DFT results

compound; method; density of states within about 0.4 eV of the Fermi level [states/eV per atom]
L12 TiPt3; r2SCAN+SOC; 0.663